Computed values

monoclinic ZnAl6Si2(111) surface (#12) by r2SCAN+rVV10 -> vacuum work function 4.24 eV
monoclinic YTa2O5N (#7), gap: HSE06, wavelength: 589, thickness: 500 by DFT (r2SCAN) -> theoretical E_P at the smallest direct gap 0.06 eV